Formula & Symmetry & System & Theory & Result \\
\hline
monoclinic AlFNaO$_4$P & C2/c & neutral Al-on-P antisite ($\mathrm{Al_{P}}$), calculated in a cell of 48 atoms & DSH & calculated energy of the lowest unoccupied state relative to the highest occupied state 5.390 eV; total spin moment per cell 2 μB; maximum spin magnetic moment on a single atom 0.821 μB \\
Al6C3N2 & R-3m & As substituting for Al (next to 3 C), 1 in 18 & DFT-HSE06 & calculated energy of the lowest unoccupied state relative to the highest occupied state 0.000 eV; maximum spin magnetic moment on a single atom 0.000 μB \\